Computed values

intermetallic Co3Ni (#194) (uniaxially strained by -1.6% along [1-100]) was studied in r²SCAN, where its total magnetic moment per atom equals 1.49 Bohr magnetons per atom. Hg2Zn4SeTe5 (#156) was studied in HSE06, where its ΔEf equals -0.50 eV per atom. Within r²SCAN, Sb3Al2N3P2 (#8) is found to have an avg. NN distance at the Sb site (4 neighbors) of 2.547 angstrom. Within r²SCAN, Li2Ga2Se3S (#42) is found to have a V/N of 20.7 A^3/atom. Within PET-OMat-S (machine-learned potential), intermetallic La2Cu3ZnSn4 (#115) ((001)-plane biaxial strain: -0.75%) is found to have a V/N of 22.0 A^3/atom. Within rev-vdW-DF2, SnSb2Te4 (#166) (+1.5% axial strain along [1-100] at fixed cross-section) (remark: doubtful: the gap is so narrow that the bands may be crossed or inverted) is found to have a calculated min. direct gap of 0.066 eV. Sc4CSeS2 (#2) ((001)-plane biaxial strain: +2.4%, cell clamped out of plane) was studied in PET-OMat-S (machine-learned potential), where its strain energy equals 14.11 meV per atom and its avg. in-plane stress (+ = tension) equals 5.157 GPa. Mg2CdZnO4 (magnesium cadmium zinc oxide) (#156) was studied in HISS, where its calculated bandgap equals 3.03 eV. NiRhF6 (nickel rhodium fluoride) (#149) was studied in r²SCAN, where its V/N equals 11.3 A^3/atom. Within r²SCAN, MgCd2Sn2Te5 (R-3m) is found to have a density of states within about 0.2 eV of the Fermi energy of 0.089 states/eV per atom, a Hill shear modulus of 23.38 GPa, a Hill-averaged Young's modulus of 60.48 GPa, a single-crystal elastic constant C11 of 80.16 GPa, a single-crystal elastic constant C12 of 31.28 GPa and a single-crystal elastic constant C13 of 35.06 GPa. Sc2Au2Cd3 (C2/m) was studied in PET-MAD-S 1.6 (machine-learned potential), where its wavenumber of the lowest-lying optical phonon at the Brillouin zone centre (negative if imaginary) equals 53.15 cm⁻¹. β-cristobalite silicon dioxide (#122) was studied in HSE06+BSE, where its binding energy of the first direct exciton equals 1.322 eV and its 589 nm refractive index with excitonic contributions included equals 1.521. As measured, SiO2 (tridymite) has a refractive index of 1.47 (at 589 nm). As measured, SiO2 (α-quartz, P3121) has an exciton binding energy of 0.6 eV (single crystal, approximate, absorption edge minus first exciton peak).